DFT results

r2SCAN meta-GGA predicts that niobium nitride (space group Fm-3m, cubic) (in compression along [110], other stresses relaxed) (remark: in r2SCAN the structure is unstable, or nearly so, even before it's strained) has a compressive Cauchy stress at a compressive strain of 0.8% of 1.85 GPa, a compressive Cauchy stress at a compressive strain of 2% of 5.27 GPa, a compressive Cauchy stress at a compressive strain of 4% of 11.4 GPa, a compressive Cauchy stress at a compressive strain of 5% of 13.6 GPa, a compressive Cauchy stress at a compressive strain of 6% of 15.1 GPa and a compressive Cauchy stress at a compressive strain of 6.5% of 14.9 GPa.